| Crystal | Functional | Remark | Result |
|---|---|---|---|
| O/Ni(111) system at an applied strain of -4.5% | the mean of r2SCAN and BEEF-vdW | - | E_ads(O) at 1/4 ML -2.14 eV; adsorption energy of oxygen on increasing the coverage from 1/4 to 1/2 ML -0.81 eV; incremental adsorption energy of O from 1/2 to 1 ML coverage 0.94 eV; adsorbate-induced work function change at 1/4 ML 0.98 eV; energy change ΔE for reversing the order of the top two layers beneath an oxygen adlayer 0.00 eV/atom |
| O/Cu(111) system at an applied strain of +7.5% | BEEF-vdW (VASP, free layers: 2, k points: 12, layers: 4) | - | E_ads(O) at 1/4 ML -1.74 eV; adsorption energy of oxygen on increasing the coverage from 1/4 to 1/2 ML -0.7 eV |
| oxygen on a monolayer of Ir on Ru on Ir(111) at +2% strain | r2SCAN (VASP, free layers: 2, layers: 4, spin orbit: False) | - | E_ads(O) at 1/4 ML -1.77 eV; perpendicular stretch frequency ν⊥ of O adatoms at 1/4 ML 453 cm⁻¹ |
| oxygen adsorbed on a single atomic layer of nickel on cobalt (0001) subjected to +1.5% strain | BEEF-vdW (VASP, free layers: 3, k points: 12, layers: 6) | - | E_ads(O) at 1/4 ML -2.06 eV; adsorbate-induced work function change at 1/4 ML 0.97 eV |
| O-covered Re(0001) | r2SCAN (VASP, free layers: 3, k points: 12, layers: 6, spin orbit: False) | - | E_ads(O) at 1/4 ML -3.82 eV; perpendicular stretch frequency ν⊥ of O adatoms at 1/4 ML 556 cm⁻¹ |
| O/Re/Cu/Re(0001) | r2SCAN (VASP, free layers: 2, k points: 12, layers: 4) | - | E_ads(O) at 1/4 ML -3.74 eV; perpendicular stretch frequency ν⊥ of O adatoms at 1/4 ML 523 cm⁻¹ |
| O/Tc(0001) system at an applied strain of +6.5% | the mean of r2SCAN and BEEF-vdW | - | E_ads(O) at 1/4 ML -4.03 eV; energy change ΔE for reversing the order of the top two layers beneath an oxygen adlayer 0.00 eV/atom |
| O/Pd(1 ML)/Ir/Ru(0001) | the mean of r2SCAN and BEEF-vdW | - | E_ads(O) at 1/4 ML -0.83 eV; perpendicular stretch frequency ν⊥ of O adatoms at 1/4 ML 457 cm⁻¹; energy change ΔE for reversing the order of the top two layers beneath an oxygen adlayer 0.15 eV/atom |
| O/W(110) system at an applied strain of -2% | RPA (VASP, free layers: 2, k points: 12, layers: 4) | - | E_ads(O) at 1/4 ML -4.17 eV; adsorption energy of oxygen on increasing the coverage from 1/4 to 1/2 ML -4.04 eV |
| O* on the Os(0001)-supported Pd monolayer | the mean of r2SCAN and BEEF-vdW | - | E_ads(O) at 1/4 ML -0.79 eV; adsorption energy of oxygen on increasing the coverage from 1/4 to 1/2 ML -0.25 eV; incremental adsorption energy of O from 1/2 to 1 ML coverage 1.02 eV; adsorbate-induced work function change at 1/4 ML 1 eV; perpendicular stretch frequency ν⊥ of O adatoms at 1/4 ML 452 cm⁻¹; energy change ΔE for reversing the order of the top two layers beneath an oxygen adlayer 0.14 eV/atom |
| O/Ti(0001) system at an applied strain of +0.7% | the mean of r2SCAN and BEEF-vdW | - | E_ads(O) at 1/4 ML -6.09 eV; energy change ΔE for reversing the order of the top two layers beneath an oxygen adlayer 0.00 eV/atom |
| oxygen on a monolayer of Rh on Ag(111) | r2SCAN (VASP, free layers: 2, k points: 12, layers: 5) | - | E_ads(O) at 1/4 ML -3.32 eV |
| O on Ni–Cu–Ni(111) under -4.5% strain | the mean of r2SCAN and BEEF-vdW | a layer is far from its own lattice | E_ads(O) at 1/4 ML -2.21 eV; adsorption energy of oxygen on increasing the coverage from 1/4 to 1/2 ML -0.8 eV |
| oxygen on V(110) at -3% strain | BEEF-vdW (VASP) | - | E_ads(O) at 1/4 ML -4.87 eV; adsorption energy of oxygen on increasing the coverage from 1/4 to 1/2 ML -4.02 eV |
| O on Os–Ir–Os(0001) under +4% strain | r2SCAN (VASP, spin orbit: False) | - | E_ads(O) at 1/4 ML -3.27 eV; perpendicular stretch frequency ν⊥ of O adatoms at 1/4 ML 468 cm⁻¹ |
| oxygen adsorbed on a single atomic layer of rhenium on platinum (111) subjected to +3% strain | BEEF-vdW (VASP) | - | E_ads(O) at 1/4 ML -3.71 eV; adsorption energy of oxygen on increasing the coverage from 1/4 to 1/2 ML -3.36 eV |
| O/Pd(1 ML)/Rh/Ru(0001) | the mean of r2SCAN and BEEF-vdW | - | E_ads(O) at 1/4 ML -0.81 eV; adsorbate-induced work function change at 1/4 ML 0.79 eV; energy change ΔE for reversing the order of the top two layers beneath an oxygen adlayer -0.087 eV/atom |
| oxygen on a monolayer of Sc on Hf(0001) | BEEF-vdW (VASP, free layers: 3, k points: 12, layers: 7) | - | E_ads(O) at 1/4 ML -5.86 eV |
| oxygen on Pd(111) at +1% strain | r2SCAN (VASP, free layers: 3, k points: 12, layers: 6) | - | E_ads(O) at 1/4 ML -1.53 eV; perpendicular stretch frequency ν⊥ of O adatoms at 1/4 ML 459 cm⁻¹ |
| oxygen adsorbed on a single atomic layer of technetium on rhenium (0001) subjected to -2% strain | RPA (VASP, free layers: 2, k points: 12, layers: 4) | - | E_ads(O) at 1/4 ML -3.55 eV; adsorption energy of oxygen on increasing the coverage from 1/4 to 1/2 ML -3.26 eV |
| oxygen adsorbed on a single atomic layer of rhodium on osmium (0001) subjected to +1.6% strain | HSE06 (VASP, free layers: 2, k points: 12, layers: 4) | - | E_ads(O) at 1/4 ML -1.68 eV; adsorbate-induced work function change at 1/4 ML 1.25 eV |
| O adsorbed on monolayer Tc on Ir/Mo(110) under -3% strain | RPA (VASP) | - | E_ads(O) at 1/4 ML -4.82 eV |
| oxygen on a monolayer of Rh on Ru(0001) | the mean of r2SCAN and BEEF-vdW | - | E_ads(O) at 1/4 ML -1.86 eV; adsorption energy of oxygen on increasing the coverage from 1/4 to 1/2 ML -1.23 eV; incremental adsorption energy of O from 1/2 to 1 ML coverage -0.48 eV; adsorbate-induced work function change at 1/4 ML 0.64 eV; perpendicular stretch frequency ν⊥ of O adatoms at 1/4 ML 466 cm⁻¹; energy change ΔE for reversing the order of the top two layers beneath an oxygen adlayer -0.065 eV/atom |
| oxygen adsorbed on a single atomic layer of osmium on silver (111) subjected to -3% strain | r2SCAN (our DFT code, four layers) | - | E_ads(O) at 1/4 ML -3.61 eV |